Crystal	Symmetry	System	Functional	Mean linear thermal expansion coefficient from 300 to 1600 K by molecular dynamics with a universal interatomic potential [×10⁻⁶ K⁻¹]
Pt$_2$MoO$_7$	P2$_1$/c, No. 14	temperature: 1600	PET-MAD, by classical dynamics	7.8